With GGA-PBEsol, we obtain for Ni3Pt2Mo3Mn2 [No. 123] ((110) biaxial strain, ε = -2%) (remark: doubtful: a reported test of magnetic order or of stability may not show what is said of it) a net magnetization of 0.75 μ_B/atom.
Calculations on Ag4HfSc3 [No. 123] with TM yield a D(E) averaged from about 0.4 eV below to about 0.4 eV above EF of 1.048 states/eV per atom.
Calculations on PbGa2Y3Ge [No. 8] with r2SCAN meta-GGA yield a D(E) averaged from about 0.2 eV below to about 0.2 eV above EF of 0.549 states/eV per atom.
Calculations on elpasolite TbNaCs2Cl6 with HSE06 hybrid DFT (remark: doubtful) yield a hole effective mass (harmonic mean over directions) of 1.900 m₀.
With PET-OMat-S (machine-learned potential), we obtain for IrBa2O6 [No. 225] ((110) biaxial strain, ε = +3%) a mean atomic volume of 16.4 A^3/atom.
With MACE-MPA-0 (machine-learned potential), we obtain for Co2NiAg3 [P3m1] a Hill shear modulus of 41.94 GPa, a Young's modulus (Voigt–Reuss–Hill average) of 113.0 GPa, a C11 of 207.3 GPa, a C12 of 120.4 GPa, a C13 of 66.95 GPa and a C33 of 195.5 GPa.
With optB88-vdW, we obtain for CuIn5 [Cmmm] (on the lattice of AgIn5) a D(E) averaged from about 0.2 eV below to about 0.2 eV above EF of 0.454 states/eV per atom.
Calculations on Ru3Co2Sc6 [No. 71] with SOGGA yield a calculated electronic band gap of 0.00 eV.